Simulation summary

Calculations on the band of the Ge-Si stretch of SiH2 bonded to C and Ge (one mode per cell) at the reacting site after the step SiH3CH3(g) → SiH2CH3* + H* (at two bonded surface atoms (bare Ge and bare Ge)) on otherwise hydrogen-terminated Si(110) surface (slab model with a cell area of 1.3 nm²) with rev-vdW-DF2 (remark: the product may have lower forms) yield an average length of the bonds undergoing the stretching vibration of 2.408 Å.
Calculations on Ga on Hf's site next to Y on Zr's site in HfZrO4 in Pc (polar orthorhombic phase, Hf and Zr in alternate (001) planes, charge -1, spin 1/2, about C1 symmetry, nucleus: Zr with 7 O at 2.00 to 2.30 Å, 3.15 Å from the atom with the most spin) with r²SCAN on HSE06 geometries (remark: this charge is never the stable one; the isotropic part lacks core polarization; in a test radical the isotropic part was over 25% off the all-electron value) yield a ⁹¹Zr anisotropic hyperfine coupling constant b (A∥ = a + 2b) of -0.16 MHz.
Calculations on a Zn atom (bonded to 3 O at 1.86 to 1.93 Å) in amorphous oxide of Ga and Zn in the atomic ratio 2:1 (quenched, defect-free, sample ID 8) with r²SCAN with semicore states (remark: such values missed their lab check; a learned potential made the glass) yield a nuclear quadrupole coupling constant C_Q of ⁶⁷Zn of 51.6 MHz.
Calculations on thermal ALD of MoSi₂ on Mo/Si-terminated tetragonal MoSi₂(110) from MoO₂Cl₂, then SiH₄, then H₂ (doses: 10 Pa for 2 s then 100 Pa for 10 s then 100 Pa for 10 s, with 5 s purges) with a mean-field microkinetic model on optB88-vdW//rev-vdW-DF2 (worse than guessing on published processes) (remark: this model missed its lab check; no growth of MoSi2, with solid SiO2 favoured; that may be false, as this functional puts deposition too far uphill; not yet steady) yield a net Mo GPC at 200 °C of 0.0098 atoms/nm² and a net Si GPC at 200 °C of 0.020 atoms/nm².
Calculations on CH₃NH* dissociation to CH₂NH* + H* over Si-terminated HfSi(210) (lattice constants b < c < a) with RPBE//rev-vdW-DF2 yield a forward barrier Ea,fwd, referenced to the adsorbed reactant of 1.03 eV.
Calculations on the aqueous cleavage of the Zn-S bond of Zn(OH)(H2O)2-SH (a cluster model of ZnS) by HBr (3 further explicit waters, etchant at 1 mol/L, its parts already together, direct path with no adduct) with PBE0-D3(BJ)/SMD//B3LYP-D4 (remark: this method missed its lab check; includes the metal's uptake of water; the metal may hold too few waters) yield a Gibbs free energy of the reactant complex relative to the separated reactants at 25 °C of -61.3 kJ/mol, a free-energy barrier from the separated reactants for Zn–Br bond formation and Zn–S bond cleavage at 25 °C of -10.1 kJ/mol and a G(product complex) − G(separated reactants) at 25 °C of -15.8 kJ/mol.
Calculations on the aqueous cleavage of the Sc-N bond of Sc(OH)2(H2O)-NHSc(OH)2(H2O) (a cluster model of ScN) by H3PO4 (3 further explicit waters, etchant at 1 mol/L, a path on which the metal first binds the new group) with LC-ωPBE-D3(BJ)/SMD//B3LYP-D4 (remark: this method missed its lab check; includes the metal's uptake of water; the metal may hold too few waters; forms with a further bridge, which can be much lower, were left out) yield a Gibbs free energy of the reactant complex relative to the separated reactants at 25 °C of -118.2 kJ/mol, a ΔG(separated reactants → intermediate) at 25 °C, with the bond still intact and a new ligand other than water on the metal of -154.5 kJ/mol and a free energy of the second transition state (Sc–N bond breaking and hydrogen transfer) with respect to the isolated reactants at 25 °C of -91.5 kJ/mol.
With r²SCAN+rVV10//rev-vdW-DF2, we obtain for the dissociation of adsorbed SiH₃Cl into adsorbed SiH₃ and adsorbed Cl on the Si-terminated (011) surface of PtSi (b < a < c setting) precovered with 15.8 Si per nm² (periodic surface cell of 1.58 square nanometres) (remark: the same calculation in rev-vdW-DF2 missed its lab check on clean surfaces' barriers; the surface itself rearranges; the layer rearranges into a lower form than its reference; the search may have missed a lower arrangement of the layer) a reverse activation energy relative to the separately adsorbed products of 1.64 eV.
With r²SCAN with semicore states, we obtain for a Ga atom (bonded to 4 O at 1.82 to 1.86 Å) (the 2nd highest in coupling of 3 such) in non-crystalline In–Ga–Zn oxide with [In]:[Ga]:[Zn] = 1:4:1 (quenched, defect-free, sample ID 3) (remark: such values missed their lab check; a learned potential made the glass) a ⁷¹Ga quadrupole coupling constant (C_Q) of 17.6 MHz.
With HSE06 on r²SCAN geometries, we obtain for an O atom (bonded to 1 In, 1 Ga and 1 Zn; 2.76 Å from the defect) at an O vacancy holding two H (charge 0; as two H on metals; the missing O was bonded to 1 In, 1 Ga and 2 Zn; nearest metals Ga at 1.6 Å, Zn at 1.9 Å, In at 2.5 Å, Zn at 2.7 Å and Zn at 3.4 Å) in non-crystalline In–Ga–Zn oxide with [In]:[Ga]:[Zn] = 4:2:3 (remark: such values missed their lab check; a learned potential made the glass) an oxygen-17 quadrupolar coupling C_Q of 6.44 MHz.
Calculations on the reaction Si-O + CH3OH → Si-OCH3 + H-O of one molecule with one Si-O bond in organosilicate glass (SiCOH) with CH3/Si = 1 (Si₂₂C₂₂O₃₃H₆₆ model) (site selected for a low-energy activated complex, Si–O distance 1.63 Å, first shell of 3 O and 1 C for the attacked Si and 2 Si for the leaving O, Si–O–Si = 132°) with PBE0-D3(BJ) on r²SCAN+rVV10 geometries (remark: barely checked against measurements; the glass is a bond-switching model; probably about 0.2 eV too low, to judge by coupled cluster on molecules; the highest of 2 saddles) yield a transition state energy ETS (referenced to the free gas and pristine glass) of 1.08 eV and an Ea (from the molecule's lowest state next to the bond) of 1.58 eV.
Calculations on a single Ti adatom on Cu(100) under 1.5% of biaxial tension with DFT (PBEsol) (remark: not checked against measurements) yield a ΔE_hop, easy direction of 0.566 eV and an energy barrier for the exchange mechanism with a surface atom of 0.577 eV.
Calculations on the reaction Ru(CH₃C(O)CHC(CH₂)O)(acac)2* → Ru(acac)2* + CH₃C(O)CHC(CH₂)O* on Ru(101̄1) (acac: acetylacetonate) with rev-vdW-DF2 (remark: this method missed its lab check; close to its periodic image, so may depend on the cell's size) yield a forward barrier Ea,fwd, referenced to the adsorbed reactant of 1.10 eV.
With r2SCAN meta-GGA, we obtain for an O atom (bonded to 3 In and 1 Zn; 3.58 Å from the defect) at interstitial H (charge -1; as H on metal; nearest metals In at 1.8 Å, Zn at 2.7 Å, In at 2.8 Å, Zn at 2.9 Å and Zn at 2.9 Å) in amorphous oxide of In and Zn in the atomic ratio 1:5 (remark: not checked against measurements; a learned potential made the glass; usually not the lowest form at this charge; includes a lasting rearrangement of the glass; without the cell's charged background, about 0.2 eV higher per unit of positive charge; with the core hole its sign may differ) an O 1s binding energy shift in the initial-state approximation, relative to the O mean in the pristine film of 0.47 eV and a defect-induced initial-state shift in the O 1s binding energy of the same atom of 0.14 eV.
With rev-vdW-DF2, we obtain for the band of the C-H stretch of CH3 bonded to N (the higher in wavenumber of 2 such; 2 modes per cell) at the reacting site after the step SiMe2(NMe2)2 → SiMe2(NMe2)* + NMe2* on clean α-Al₂O₃(0001) surface (slab model with a cell area of 1.4 nm²) (remark: such values missed their lab check in r2SCAN+rVV10; other bonds also changed, which the equation doesn't show; the product may have lower forms) a harmonic band position averaged over modes with intensities as weights of 2972 cm^-1.
With DD-RSH-CAM, we obtain for the point defect As_O in B-Ta₂O₅ (site 8f (2 × Ta, mean bond length 1.92 Å)) a nearest-neighbour As–O distance, charge state +7 of 1.77 Å and an arsenic displacement from the lattice site in the +7 charge state of 2.14 Å.
Calculations on the reaction Rh(Me-amd)(CO)2* → Rh(CO)2* + Me-amd* on Rh(111) precovered with 11.4 Al per nm² (1.57 nm² cell, Me-amd: N,N'-dimethylacetamidinate) with RPBE//rev-vdW-DF2 (remark: the layer has a lower arrangement that the search missed; the surface itself rearranges; the search may have missed a lower arrangement of the layer; no saddle, as the path falls straight to the products; the top lies below the separated reactants or products) yield a peak energy of the proposed reaction pathway with respect to the gaseous reactant of -2.16 eV.
Calculations on an In atom (with a share of the trapped electrons; neighbours O at 2.10, 2.17 and 2.23 Å; nearest metal Zn at 2.71 Å; 3.84 Å from the defect) at interstitial H (charge -1; as a hydroxyl; nearest metals Zn at 2.4 Å, Zn at 2.4 Å, Zn at 2.5 Å, In at 2.5 Å and In at 3.1 Å) in amorphous oxide of In and Zn in the atomic ratio 5:1 with r²SCAN ΔSCF (remark: not checked against measurements; a learned potential made the glass; metals trap two of the electrons, and in HSE06 such forms are almost never as stable as charge +1; includes a lasting rearrangement of the glass; without the cell's charged background, about 0.2 eV higher per unit of positive charge) yield an In 3d core-level binding energy shift relative to the In average in the defect-free film of -0.09 eV.
Calculations on a Si atom (in C3H9Si; bonded to 3 C, and to 3 Ta of the surface) of reacted SiHMe3 (split into C3H9Si (on Ta) and H (on Ta)) on pristine Ta(110) (areal coverage of 0.81 per square nanometer) with r²SCAN on r²SCAN+rVV10 geometries (remark: other products may be lower) yield a net Bader charge of the silicon atom in the ground state of 1.55 e, a QTAIM charge of Si in the presence of the core hole, including the hole's charge of 0.74 e and an adsorbate Bader electron gain in the core-hole state (overstates charge transfer) of 0.80.
With binary-encounter-Bethe (BEB) theory on G0W0 levels//ωB97X-D3(BJ), we obtain for gaseous LaCl2(OtBu) (name: (tert-butoxo)dichlorolanthanum) (remark: not checked against measurements) an electron collisional ionisation rate coefficient in a Maxwellian plasma with kT_e = 2 eV of 6.1e-16 m³/s, an electron collisional ionisation rate coefficient in a Maxwellian plasma with kT_e = 3 eV of 5.4e-15 m³/s, an electron collisional ionisation rate coefficient in a Maxwellian plasma with kT_e = 5 eV of 3.6e-14 m³/s and an electron collisional ionisation rate coefficient in a Maxwellian plasma with kT_e = 10 eV of 1.9e-13 m³/s.
With rev-vdW-DF2 on r²SCAN+rVV10 geometries, we obtain for Ga adatom on free-standing 1H-MoTe₂ monolayer with a Mo monovacancy (remark: the same calculation in r2SCAN+rVV10 missed its lab check; the highest hop lies on one face, not in the crossing) a penetration transition-state energy vs. free atom of -1.90 eV and an energy relative to an adatom on the pristine sheet at the transition state for passing through of -0.66 eV.
Calculations on Au on Si's site in zinc-blende SiGe in F-43m (an ordered alloy, charge 0, spin 1/2, about Cs symmetry, nucleus: Si with 4 Ge at 2.38 to 2.41 Å, 2.38 Å from the atom with the most spin, mean of 2 alike) with DD-PBE0 on HSE06 geometries (remark: not the lowest state that a search found; the ground state is unsure; sensitive to the k-mesh; the isotropic part lacks core polarization) yield an isotropic hyperfine constant a(²⁹Si) of -11.6 MHz and an anisotropic HF interaction constant b for ²⁹Si (defined by A∥ = a + 2b) of -4.13 MHz.
Calculations on a shorted capacitor of wurtzite Al0.67Sc0.33N (0001) between Pt(111) electrodes (8 cation planes thick, ordered alloy with zigzag chains of the rarer cation, fcc Pt strained to fit the film, abrupt single-domain model, with Ga in place of all the outermost cations at its top interface, polarized toward the top interface) with RPBE on r²SCAN+rVV10 geometries (remark: not checked against measurements) yield a top-interface n-type SBH change from its stoichiometric value of 0.04 eV.
Calculations on a single interstitial Be atom in a-Ti₃₅Al₁₅N₅₀ (starting positions at the largest voids, after relaxation, mean over sites) with RPBE on r²SCAN geometries (remark: the same calculation in r2SCAN missed its lab check; a learned potential made the glass; the glass settled further at some sites; other atoms move most in some hops; single hops understate the barrier to diffusion) yield a single-hop diffusion barrier, easiest hop of 0.78 eV and a transition-state solution energy for the easiest hop, relative to bulk beryllium of 0.86 eV.